Simulation summary

Formula  Symmetry  System  Theory  Remark  log₁₀ of the permeability Φ (atoms m⁻¹ s⁻¹) at 100 °C  log₁₀ of the permeability Φ (atoms m⁻¹ s⁻¹) at 400 °C  log₁₀ of the permeability Φ (atoms m⁻¹ s⁻¹) at 800 °C
TiSi$_2$ (titanium disilicide)  Cmcm  C diffusing interstitially, in the fastest direction, along [001], under 1 bar each of CH4 and H2, as if the solution stayed dilute and no compound formed  RPBE + harmonic transition-state theory on rescaled r2SCAN geometries and vibrations  not checked against measurements  -39.0  -9.2  4.8
CoSi$_2$ (cobalt disilicide)  Fm-3m  F diffusing interstitially, under 1 bar of F2, as if the solution stayed dilute and no compound formed  RPBE + harmonic transition-state theory on rescaled r2SCAN geometries and vibrations  not checked against measurements; reaching this path from the most stable site may cost more; beyond the dilute limit, so only a formal value  3.0  9.9  13.2
ZrC  Fm-3m  F migration by the interstitial mechanism, at rest F takes a site of C and pushes that atom out, under 1 bar each of HF and H2, as if the solution stayed dilute and no compound formed  r2SCAN+rVV10 + harmonic transition-state theory on rescaled r2SCAN geometries and vibrations  not checked against measurements; reaching this path from the most stable site may cost more  -50.3  -19.9  -5.8